wurtzite AlN (P63mc), Cr on Al's site, charge +2, spin 1/2, about Cs symmetry, nucleus: Al with 4 N at 1.86 to 1.99 Å, 3.11 Å from the atom with the most spin, mean of 4 alike / DD-PBE0 on HSE06 geometries (remark: the isotropic part lacks core polarization) / isotropic ²⁷Al hyperfine coupling a: 13.0 MHz / axial ²⁷Al hyperfine coupling b (A∥ = a + 2b): 1.41 MHz